Computed values

Crystal; Symmetry; Case; Method; Remark; Result
trigonal Pt₃Se₅Te; P31m, trigonal; -; LDA; -; density of states within about 0.2 eV of the Fermi level 0.300 states/eV per atom
orthorhombic F₄MgSr; Pmn2₁, orthorhombic; -; LDA; -; hole mass (harmonic mean over directions) 1.892 m_e
monoclinic GaIn₃Se₂Te₂; Cm, monoclinic; -0.5% uniaxial strain along [100]; LDA; -; volume 30.3 Å³/atom
I₂Te₂Zr; -; nanosheet; r²SCAN; -; lowest optical phonon at the zone centre (negative if imaginary) 40.01 cm⁻¹
orthorhombic BaMn₂O₅Sr; Pmc2₁, orthorhombic; no spin; revPBE; doubtful: it includes the strain energy of another functional's geometry; energy relative to the ferromagnetic start 1521 meV per Mn atom
orthorhombic HgMg₃STe₃; Pmm2, orthorhombic; +1% uniaxial strain along [100]; GGA-PBE; -; mean electron mass 0.16 m_e
Mg3P2; P-3m1; -0.5% biaxial strain in the (0001) plane; GGA-PBEsol; -; "energy relative to the unstrained cell 0.465 meV/atom; mean in-plane stress, positive in tension -0.779 GPa"
monoclinic GePt₂Ru₂Si₃; Pm, monoclinic; -; GGA-PBE; -; volume 14.8 Å³/atom
trigonal As₄CMoW₄; P3m1, trigonal; -1.5% biaxial strain in the (11-20) plane; GGA-PBEsol; -; "density of states within about 0.2 eV of the Fermi level 0.440 states/eV per atom; energy relative to the unstrained cell 9.682 meV/atom; mean in-plane stress, positive in tension -7.080 GPa"
Li5SbO5; C2/m; -1.5% uniaxial strain along [001]; GLLB-SC; -; mean electron mass 0.63 m_e
monoclinic LaLuO₇Si₂; C2, monoclinic; +4.5% shear strain between [100] and [010]; PET-OMAD-S+D3(BJ) (machine-learned potential); -; "energy relative to the unstrained cell 3.298 meV/atom; shear stress 1.744 GPa"
monoclinic O₈Pb₃Si; C2/m, monoclinic; -; GGA-PBEsol; -; volume 12.2 Å³/atom
Al₂GaInSe₃Te; -; nanosheet, -2% biaxial strain in its plane; LDA; -; "mean distance to the nearest neighbour 2.455 Å; height between the outermost atoms 5.180 Å; shortest distance from Ga to its first shell of neighbours 2.478 Å; longest distance from Ga to its first shell of neighbours 2.618 Å"
trigonal As₂Ga₂InP; P3m1, trigonal; -; SevenNet-l3i5 (machine-learned potential); -; volume 24.6 Å³/atom
rhombohedral Al₂BaO₆Zr; R32, rhombohedral; -; mBJ; -; calculated band gap 3.77 eV
NbTi3O8; Pmm2; +2.4% biaxial strain in the (010) plane; GGA-PBE; doubtful; density of states within about 0.4 eV of the Fermi level 0.340 states/eV per atom
hexagonal NaNiO₂; P6₃/mmc, hexagonal; -; GGA-PBEsol; -; energy of formation -0.85 eV/atom
rhombohedral ordered AlP₀.₇₅Sb₀.₂₅; R3m, rhombohedral; -; GGA-PBEsol; without LO-TO splitting; top optical phonon 438 cm-1
trigonal Al₂GaN₃; P3m1, trigonal; -; GGA-PBE; -; volume 11.0 Å³/atom
tetragonal La₂NiO₆V; P4/mmm, tetragonal; -; PBEsol+U; doubtful; net moment 0.30 μB/atom
tetragonal Ag₅MgP; P4/mmm, tetragonal; -; PET-OMat-S (machine-learned potential); -; bulk modulus 76 GPa
monoclinic C₅Nb₅Ti; Cm, monoclinic; -; GGA-PBEsol; -; density of states within about 0.4 eV of the Fermi level 0.295 states/eV per atom
Pb5SSe2Te2; R3m; +2.4% biaxial strain in the (0001) plane; optB88-vdW; -; volume 32.3 Å³/atom
TeO3; R-3c; -3% biaxial strain in the (0001) plane; GGA-PBEsol; -; strain normal to the (0001) plane 1.953 %
monoclinic GeN₄Si₂; P2₁/m, monoclinic; +3% shear strain between [010] and [100]; GGA-PBE; -; mean electron mass 0.42 m_e
orthorhombic MoO₉Te₂; Cmmm, orthorhombic; -; MS2; doubtful; hole mass (harmonic mean over directions) 1.585 m_e
monoclinic CHfNTi; Cm, monoclinic; -0.75% uniaxial strain along [010]; r²SCAN; -; density of states within about 0.4 eV of the Fermi level 0.265 states/eV per atom
monoclinic Bi₂BrClMg₄; P2/m, monoclinic; -; GGA-PBE; doubtful: the cells may differ in a second way, such as a distortion that only some of them made, so their differences needn't come from the stated change; bulk modulus 32 GPa
hexagonal PtSb₃Sc₅; P6₃/mcm, hexagonal; +1.5% biaxial strain in the (0001) plane; GGA-PBE; -; "lattice constant a 8.852 Å; lattice constant c 5.903 Å; density 6.510 g/cm³; mean distance to the nearest neighbour 2.894 Å; shortest distance from Sc to its first shell of neighbours 2.751 Å; longest distance from Sc to its first shell of neighbours 3.159 Å"
orthorhombic HfO₆Sn₂Ti; Amm2, orthorhombic; -; MACE-MPA-0 (machine-learned potential); without LO-TO splitting; top optical phonon 646 cm-1
tetragonal CuNi₃; I4/mmm, tetragonal; -; GGA-PBE; -; "lattice constant a 3.548 Å; lattice constant c 7.069 Å; density 8.942 g/cm³; mean distance to the nearest neighbour 2.504 Å; shortest distance from Ni to its first shell of neighbours 2.504 Å; longest distance from Ni to its first shell of neighbours 2.509 Å"
orthorhombic GaIn₂SeTe₂; Immm, orthorhombic; -; r2SCAN+D4; -; density of states within about 0.2 eV of the Fermi level 0.344 states/eV per atom